Computed values

* hydroxylated (111)-oriented slab of bixbyite In2O3 with 3.4 bridged OH groups per nm², surface In atom (bonded to 5 O, and to N of the adsorbate; 1.1 Å below the adsorbate-free surface's top heavy atom; one of 2 alike) beside the adsorbed product of the step O-H* + Sn(NMe2)4 → O-Sn(NMe2)3* + HNMe2, adsorption density 0.56 nm⁻²: r2SCAN ΔSCF on r2SCAN+rVV10 geometries (remark: its lab check passed, but had no case like this; the product may have lower forms) ΔBE(In 3d5/2) vs. the substrate peak -0.09 eV, initial-state contribution to the substrate-referenced indium 3d5/2 binding-energy shift -0.08 eV, final-state contribution to the In 3d5/2 core-level shift relative to the substrate peak -0.01 eV
* amorphous indium gallium oxide with an atomic In:Ga ratio of 3:1, nearest metal to an H on metal at an O vacancy holding one H (charge -1; with two electrons trapped on metals): r2SCAN ΔSCF (remark: not checked against measurements; a learned potential made the glass; without the cell's charged background, about 0.2 eV higher per unit of positive charge; most sites may ionize in a larger cell; some sites aren't minima in HSE06; some sites include a lasting rearrangement of the glass; most sites are probably less stable than at charge +1) ΔEB(Ga 2p) relative to the Ga average in the defect-free film (mean of 7 sites where the atom is Ga) -0.05 eV, minimum Ga 2p core-level binding-energy shift over 7 Ga sites (relative to the Ga mean in the defect-free film) -0.23 eV, Ga 2p chemical shift with respect to the average Ga 2p binding energy in the defect-free film, highest of 7 sites where that atom is gallium 0.16 eV
* bare Ru(10-10), ordered monolayer of the thiol C12H26S (R-SH → RS* + ½ H2, R = dodecyl), 4.36 molecules per nm², 1 per cell: BEEF-vdW on rev-vdW-DF2 geometries (remark: this kind of calculation missed its lab check; such changes were mostly too negative) work function shift ΔΦ on coating -0.92 eV
* monoclinic Ga2O3, S_O-S_O associate, charge +1, spin 1/2, on the O site with 3 Ga at a mean 1.91 Å and the O site with 3 Ga at a mean 1.91 Å, about Ci symmetry, nucleus: Ga with 4 O at 1.83 to 1.86 Å, 4.77 Å from the atom with the most spin, mean of 2 alike: r2SCAN on HSE06 geometries (remark: this charge is never the stable one; the isotropic part lacks core polarization; in a test radical the isotropic part was over 25% off the all-electron value) A_iso(⁶⁹Ga) 16.0 MHz, axial hyperfine coupling constant b of ⁶⁹Ga (with A∥ = a + 2b) 1.37 MHz
* amorphous indium gallium oxide with an atomic In:Ga ratio of 1:5, O atom (bonded to 1 In and 3 Ga; 3.78 Å from the defect) at interstitial H (charge +1; as a hydroxyl; nearest metals Ga at 2.4 Å, Ga at 2.5 Å, Ga at 2.7 Å, Ga at 2.7 Å and In at 3.5 Å): DFT-r2SCAN (remark: not checked against measurements; a learned potential made the glass; includes a lasting rearrangement of the glass; without the cell's charged background, about 0.2 eV higher per unit of positive charge; with the core hole its sign may differ) ΔEB(O 1s, initial state) with respect to the pristine-film O average 0.46 eV, initial-state oxygen 1s core-electron binding energy minus that of the same atom without the defect 0.05 eV
* amorphous indium gallium oxide with an atomic In:Ga ratio of 1:1, In atom (bonded to 6 O; 2.97 Å from the defect) at interstitial H (charge -1; as H on metal; nearest metals Ga at 1.8 Å, In at 1.9 Å, In at 3.0 Å, In at 3.6 Å and In at 3.7 Å): DFT-r2SCAN (remark: such values missed their lab check, which had only other elements; a learned potential made the glass; usually not the lowest form at this charge; includes a lasting rearrangement of the glass) ¹¹⁵In quadrupole coupling C_Q (eQV_zz/h) 247 MHz, electric-field-gradient (EFG) asymmetry η 0.71
* the reaction Ir(cod)(Cp)* → Ir(cod)* + (Cp)* on Ir(211), cod: 1,5-cyclooctadiene: harmonic transition-state theory on rev-vdW-DF2 (remark: this method missed its lab check on barriers; an adsorbate's ring lies on the surface, and has nearly left its metal; the path may rise further; only an estimate, as no saddle converged) log10 kf(200 °C) in s⁻¹ -1.7, log10 kf(300 °C) in s⁻¹ 0.8, log10 kf(400 °C) in s⁻¹ 2.5
* rock salt AlN with Zn on 4.17% of the cation sites and Sn on 4.17% of the cation sites, stress-free, one quasi-random Al44Zn2Sn2N48 cell: HSE06 on r2SCAN+rVV10 geometries (remark: the same calculation in r2SCAN+rVV10 missed its lab check) energy above the wurtzite phase 356.2 meV per formula unit
* V_Si near the SiO2/4H-SiC(11-20) interface, 4H-SiC side of interface 1, depth 5.3 Å, site with 4 C neighbors: DFT-HSE06 (remark: one site in one model; a metastable level; the defect moves or rebonds away from this site; this method missed its lab check) defect level (+1/0) above EV of 4H-SiC 2.04 eV, energy of the 4H-SiC CBM above the +1/0 transition level 1.09 eV, E(+1/0) − EV, with EV of amorphous SiO2 4.43 eV, energy from the +1/0 transition level up to the amorphous SiO2 CBM 3.04 eV, defect level (0/-1) above EV of 4H-SiC 1.97 eV, energy of the 4H-SiC CBM above the 0/-1 transition level 1.16 eV
* gaseous Ti(GeH3)Cl3, name: trichloro(germyl)titanium: binary-encounter-Bethe (BEB) theory on G0W0 levels//ωB97X-D3(BJ) (remark: not checked against measurements) total ionisation cross section σ_ion for 10 eV electrons 0.0321 Å², total ionisation cross section σ_ion for 12 eV electrons 0.279 Å², total ionisation cross section σ_ion for 15 eV electrons 2.81 Å², total ionisation cross section σ_ion for 20 eV electrons 7.51 Å², total ionisation cross section σ_ion for 30 eV electrons 13.5 Å², total ionisation cross section σ_ion for 50 eV electrons 17.7 Å²
* reaction MoH2Cp2* → MoH2(cyclo[CCHCHCHCH])(Cp)* + H* on Si-terminated tetragonal MoSi2(112) precovered with 3.6 N(CH3)2 per nm², A = 1.65 nm²: harmonic transition-state theory on RPBE//rev-vdW-DF2 (remark: may be too fast, as any rise to the separated fragments isn't counted; the reactant is unbound in this method, so this means little) log10 kf(200 °C) in s⁻¹ -6.9, log10 kf(300 °C) in s⁻¹ -3.7, log10 kf(400 °C) in s⁻¹ -1.4
* a shorted capacitor of tetragonal (P4mm) PbTiO3 (001) on SrO-ended SrRuO3(001) and under Ag(001), 17 cation planes thick, ending in TiO2, cubic perovskite SrRuO3 and fcc Ag strained to fit the film, abrupt single-domain model, polarized away from the top interface, reached by spontaneous reversal from the opposite polarity: RPBE on r2SCAN+rVV10 geometries (remark: the same calculation in HSE06 missed its lab check; the top electrode is strained by up to 5.0%; sensitive to the k-mesh; carriers spilled into the film in r2SCAN+rVV10, so barriers and fields reflect a pinned band edge, not the interface) n-type Schottky barrier with polarisation pointing away from the interface 0.78 eV, φBn at the interface where P points from the film into the electrode -0.31 eV, EF − EV at the interface that the polarisation points away from 0.94 eV, hole Schottky barrier height with polarization pointing toward the interface 2.03 eV